{"formula": "intermetallic RuPt7Al8", "sg": "Pm-3m, No. 221", "xc": "r2SCAN", "atomic volume [Å^3/atom]": 14.2}